Computed values

With r²SCAN0, we obtain for Be1 Cl2 [I-43m, cubic] a formation energy from the elements of -1.7 eV/atom. As measured, Be1 Cl2 (phase not stated) has a formation enthalpy of -494 kJ/mol, or -1.707 eV/atom (298 K). Calculations on As1 Fe1 Na1 O4 [P1, triclinic] with r²SCAN+U yield a formation energy from the elements of -1.7 eV/atom. With DFT (r2SCAN), we obtain for Co1 In7 Ni14 [C2/m, monoclinic] a formation energy from the elements of -0.1 eV/atom. Calculations on BeSO4·4H2O [I-4c2, tetragonal] with r²SCAN+rVV10 yield a formation energy from the elements of -1.4 eV/atom. When BeSO4·4H2O (I-4c2) is measured, the formation enthalpy is -2412 kJ/mol for BeSO4(H2O)4 (298 K). Calculations on Ca2 La1 Na1 S4 [I4/mmm, tetragonal] with HSEsol yield a formation energy from the elements of -2.2 eV/atom. Calculations on Ag9 In3 Tm4 [Pm-3m, cubic] with DFT-PBE yield a formation energy from the elements of -0.3 eV/atom. Calculations on Zr2N2S [P63/mmc] with DFT (r2SCAN) yield a formation energy from the elements of -2.0 eV/atom. With r²SCAN+rVV10, we obtain for CrO3 [Cm] a formation energy from the elements of -1.6 eV/atom. Experimentally, CrO3 (Ama2) has a formation enthalpy of -578 kJ/mol (298 K). Calculations on Lu2 Mn3 O6 [P-1, triclinic] with r²SCAN+U yield a formation energy from the elements of -2.8 eV/atom. Calculations on CaAuP [P63/mmc] with DFT-PBEsol yield a formation energy from the elements of -0.9 eV/atom. With rev-vdW-DF2, we obtain for Bi1 K1 O2 [Pm, monoclinic] a formation energy from the elements of -1.4 eV/atom. Calculations on Ni3P4 [C2/m] with DFT-PBE yield a formation energy from the elements of -0.4 eV/atom.